Computed values

cadmium telluride (CdTe) (space group P6₄22, No. 181), substitutional Y on the Cd site / r2SCAN+rVV10 with HSE06 band edges / (+/0) level relative to the valence band maximum: 0.92 eV / (+/0) level's depth below the conduction band minimum: 0.00 eV